Computed values

Task: estimate the DFT (r2SCAN) result for MnPd4Au4 (space group I4/mmm).
Answer: plasma frequency 6.34 eV, RMS Fermi velocity 8.76 ×10⁵ m/s, λ × ρ$_{0}$ 11.2 ×10⁻¹⁶ Ω m², lowest Drude plasma frequency 6.26 eV, max. plasma freq. 6.38 eV and resistivity × MFP along the best axis 10.7 ×10⁻¹⁶ Ω m²

Task: estimate the DFT (r2SCAN) result for Sc$_{2}$Hf$_{2}$Sn$_{2}$C (space group I4/mmm, tetragonal).
Answer: plasma frequency 2.58 eV, RMS Fermi velocity 2.76 ×10⁵ m/s, λ × ρ$_{0}$ 21.4 ×10⁻¹⁶ Ω m², lowest Drude plasma frequency 2.36 eV, max. plasma freq. 2.69 eV and resistivity × MFP along the best axis 19.0 ×10⁻¹⁶ Ω m²

Task: estimate the DFT (r2SCAN) result for SrNi$_{2}$Cu$_{3}$ (space group Cmcm, orthorhombic).
Answer: plasma frequency 3.05 eV, RMS Fermi velocity 2.81 ×10⁵ m/s, λ × ρ$_{0}$ 16.2 ×10⁻¹⁶ Ω m², lowest Drude plasma frequency 2.32 eV, max. plasma freq. 3.74 eV and resistivity × MFP along the best axis 11.6 ×10⁻¹⁶ Ω m²

Q: What does r2SCAN+rVV10 give for BiSnSe (space group R3m)?
A: The plasma frequency is 1.06 eV, the RMS Fermi velocity is 3.39 ×10⁵ m/s, the λ × ρ$_{0}$ is 165 ×10⁻¹⁶ Ω m², the lowest Drude plasma frequency is 1.05 eV, the max. plasma freq. is 1.08 eV and the resistivity × MFP along the best axis is 155 ×10⁻¹⁶ Ω m².

Task: estimate the DFT (r2SCAN) result for Y3Se2S (space group Immm).
Answer: plasma frequency 5.18 eV, RMS Fermi velocity 7.24 ×10⁵ m/s, λ × ρ$_{0}$ 14.1 ×10⁻¹⁶ Ω m², lowest Drude plasma frequency 3.55 eV, max. plasma freq. 6.22 eV and resistivity × MFP along the best axis 10.3 ×10⁻¹⁶ Ω m²

Q: What does DFT (r2SCAN) give for YCuP2 (space group Fmm2)?
A: The plasma frequency is 3.60 eV, the RMS Fermi velocity is 7.22 ×10⁵ m/s, the λ × ρ$_{0}$ is 30.2 ×10⁻¹⁶ Ω m², the lowest Drude plasma frequency is 1.29 eV, the max. plasma freq. is 5.56 eV and the resistivity × MFP along the best axis is 13.8 ×10⁻¹⁶ Ω m².

Q: What does DFT (r2SCAN) give for Ca2Ir2Zn3Al (space group Cm)?
A: The plasma frequency is 3.75 eV, the RMS Fermi velocity is 4.89 ×10⁵ m/s, the λ × ρ$_{0}$ is 19.5 ×10⁻¹⁶ Ω m², the lowest Drude plasma frequency is 2.48 eV, the max. plasma freq. is 4.36 eV and the resistivity × MFP along the best axis is 15.7 ×10⁻¹⁶ Ω m².

Task: estimate the DFT (r2SCAN) result for Sr$_{3}$CuSn$_{3}$ (space group C2/m, monoclinic).
Answer: plasma frequency 2.38 eV, RMS Fermi velocity 4.76 ×10⁵ m/s, λ × ρ$_{0}$ 43.1 ×10⁻¹⁶ Ω m², lowest Drude plasma frequency 1.74 eV, max. plasma freq. 3.17 eV and resistivity × MFP along the best axis 26.2 ×10⁻¹⁶ Ω m²